First-principles data

reaction cyclo[C(CCH2)CCHCHCH]* → cyclo[CCCHCHCH]* + CH2C* on Ru/Si-terminated CsCl-type RuSi(110) by RPBE//rev-vdW-DF2 -> reaction barrier measured from the adsorbed reactant 1.56 eV
O-covered (10.7 atoms/nm²), Al/Ni-terminated NiAl(110) surface with one N adatom added, slab cell with a surface area of 0.94 nm² by RPBE//rev-vdW-DF2 (remark: the same calculation in rev-vdW-DF2 missed its lab check on clean surfaces; the surface itself rearranges) -> formation energy relative to NH3(g) and H2(g) 0.87 eV, ΔΔE_ads vs. clean surface (positive = weaker binding) -0.06 eV